First-principles data

| Formula | Symmetry | Method | Remark | Result |
|---|---|---|---|---|
| TlBaF5 | C2/c | G0W0 with the Bethe-Salpeter equation (from r2SCAN) | - | calculated G0W0+BSE optical gap 5.09 eV; lowest direct exciton energy (G0W0+BSE) 5.16 eV; calculated excitonic binding energy entering the optical bandgap 1.00 eV |
| CaBe(CO3)2 | P-42_1m | G0W0 with the Bethe-Salpeter equation (from r2SCAN) | estimated for the indirect exciton, with the direct one at 6.33 eV | calculated G0W0+BSE optical gap 6.19 eV |
| LaIrO3 | Pnma | G0W0 with the Bethe-Salpeter equation (from r2SCAN) | - | calculated G0W0+BSE optical gap 1.80 eV; lowest direct exciton energy (G0W0+BSE) 1.80 eV; calculated excitonic binding energy entering the optical bandgap 0.21 eV |
| Be2AlPN4 | I-42m | G0W0 with the Bethe-Salpeter equation (from r2SCAN) | estimated for the indirect exciton, with the direct one at 5.54 eV | calculated G0W0+BSE optical gap 5.43 eV |
| BeB2O4 | R-3 | G0W0 with the Bethe-Salpeter equation (from r2SCAN) | - | calculated G0W0+BSE optical gap 10.20 eV; lowest direct exciton energy (G0W0+BSE) 10.20 eV; calculated excitonic binding energy entering the optical bandgap 0.75 eV |
| RbBF4 | Pnma | G0W0 with the Bethe-Salpeter equation (from r2SCAN) | - | calculated G0W0+BSE optical gap 11.57 eV; lowest direct exciton energy (G0W0+BSE) 11.60 eV; calculated excitonic binding energy entering the optical bandgap 1.88 eV |
| LiMgHfNbO6 | R3 | G0W0 with the Bethe-Salpeter equation (from r2SCAN) | estimated for the indirect exciton, with the direct one at 4.93 eV | calculated G0W0+BSE optical gap 4.82 eV |
| MgBO2F | Pca2_1 | G0W0 with the Bethe-Salpeter equation (from r2SCAN) | - | calculated G0W0+BSE optical gap 7.96 eV; lowest direct exciton energy (G0W0+BSE) 7.96 eV; calculated excitonic binding energy entering the optical bandgap 1.86 eV |
| C6O3N6 | P21 | G0W0 with the Bethe-Salpeter equation (from r2SCAN) | estimated for the indirect exciton, with the direct one at 4.07 eV | calculated G0W0+BSE optical gap 3.96 eV |
| Al4Nb3O13F | P3 | G0W0 with the Bethe-Salpeter equation (from r2SCAN) | estimated for the indirect exciton, with the direct one at 4.33 eV | calculated G0W0+BSE optical gap 4.23 eV |
| LuMoO4F | P2_1/c | G0W0 with the Bethe-Salpeter equation (from r2SCAN) | estimated for the indirect exciton, with the direct one at 4.53 eV | calculated G0W0+BSE optical gap 4.43 eV |